crystalline AuCu (B2) at Cu-richness level 0 by VASP (PBEsol) -> mean work function 5.14 eV, spread of the work function 22 meV, mean surface stress -1.60 N/m
crystalline TiRe (B2) at Re-richness level 0.2 by PBE -> mean work function 3.38 eV, mean surface stress 0.0501 N/m
crystalline ZrN (B1) at N-richness level 0.5 by Quantum ESPRESSO (PBE, unrelaxed) -> mean work function 2.54 eV, spread of the work function 0 meV